Calculated properties

| compound | symmetry | system | functional | remark | theoretical electronic band gap [eV] | expt. |
|---|---|---|---|---|---|---|
| Ag6AlIn5O12 | No. 162 | - | GGA-PBE | - | 0.48 | - |
| Mo2Cr | No. 139 | - | r²SCAN | - | 0.00 | - |
| gamma-LiAlO2(001) slab | - | thickness t = 6.3 Å | PW91 | - | 3.84 | - |
| Mg3P2(11-20) slab | No. 164 | thickness t = 12.4 Å | HSE06@PBE | - | 1.63 | bulk Mg3P2 (Ia-3): band gap 1.6 eV (approximate value) |
| HP3-SiS2(110) slab | - | thickness t = 11.7 Å | HSEsol | - | 3.42 | - |
| ilmenite-type ZnGeO3(11-20) slab | - | thickness t = 10.0 Å | GGA-PBEsol | doubtful: the cells may differ in a second way, such as a distortion that only some of them made, so their differences needn't come from the stated change | 1.88 | - |
| Li2LuCl5(100) slab | No. 87 | thickness t = 8.1 Å | HSE06@PBE | - | 5.24 | - |
| SnSi2 | No. 119 | - | r²SCAN | - | 0.43 | - |
| FeCoB(110) slab | No. 69 | thickness t = 3.5 Å | LDA | - | 0.00 | - |
| Ba2CdAs2(100) slab | No. 36 | thickness t = 6.8 Å | GGA-PBE | - | 0.67 | - |
| InP | - | (110) thin film, thickness of about 12 Å, with substitution of the outermost P by Sb | HSE06@PBE | - | 0.91 | - |
| Mg2Sc2AlGaO8 | Pm | - | GGA-PBE | - | 3.94 | - |